DFT results

LiBe4P3 (R-3m) by DFT-r2SCAN => total magnetic moment per atom 0.00 μB per atom
Sr7Al2Ti4V2As2O17 (I4/mmm) by DFT-r2SCAN => total magnetic moment per atom 0.00 μB per atom
Ca4Y4Mn2Fe2GaZr3O24 (Cc) by DFT-r2SCAN => total magnetic moment per atom 0.00 μB per atom
CoC4 (P-3m1) by r²SCAN+rVV10 (remark: the magnetic order is undecided) => total magnetic moment per atom 0.32 μB per atom